Within LDA, cubic AgSnSb in F-43m is found to have an average volume per atom of 24.7 Å3/atom.